First-principles data

Compound	Symmetry	System	Theory	Remark	Result
HfVTiN3	P3m1	-	MACE-MPA-0 (machine-learned potential)	-	Hill-averaged shear modulus GH 127.8 GPa; E_Hill 326.6 GPa; C11 406.2 GPa; C12 148.2 GPa; C13 172.1 GPa; C33 404.4 GPa
RhCo₁₁	Pmm2	(100) plane strained biaxially by +4.5%	PBEsol	-	V/N 11.3 A^3/atom
PtTe	R3̄m	-	PBE	-	average DOS within approximately ±0.2 eV of the Fermi level 0.484 states/eV per atom; average band velocity magnitude at EF 7.754 10⁵ m/s
InSnTe2	P4/mmm	-	r2SCAN	-	V/N 31.3 A^3/atom
Li3PS4	I-42m	-0.75% biaxial strain in the (110) plane	PBE+D3(BJ)	doubtful	hole effective mass (harmonic mean over directions) 1.416 m_e
ordered GeTe₀.₂₅Se₀.₇₅	R3m	-	PBE	-	V/N 25.0 A^3/atom
Ti₃C₂Ge MAX phase	-	at 1.5 gigapascals	PET-OMat-S (machine-learned potential)	-	V/N 12.3 A^3/atom
Na2CoFeF6	C2/m	-	PBE	-	lowest zone-center optical phonon frequency (negative if imaginary) 75.47 cm^-1